Calculated properties

According to one-shot HSE06 on r²SCAN+rVV10 orbitals and geometries, a free-standing (011) film of 8 cation layers cut from polar orthorhombic (Pca21) ZrO2 (polar axis c, with 2 × (O replaced by 2 F) on each face per 38 Å² cell) (remark: not checked against measurements; includes the effect of the field from its faces' net charge; it may have no barrier to the lower form; rough, as the bare film leaves this phase; only metastable) has an energy change from the bare film (per O replaced by 2 F, taking up HF and giving off H2O, negative if favorable) of -1.821 eV. According to one-shot HSE06 on r²SCAN+rVV10 orbitals and geometries, an isolated slab with 6 metal-atom layers built from bulk ferroelectric Pca21 HfO2 in the (001) orientation (polar axis c, with 1 HF taken up on each face per 26 Å² cell, faces named by its polarization as cut) (remark: not checked against measurements; the film left that phase as it relaxed, and what it became depends on the search; rough, as the bare film leaves this phase) has an energy change from the bare film (per HF taken up, negative if favorable) of -1.935 eV.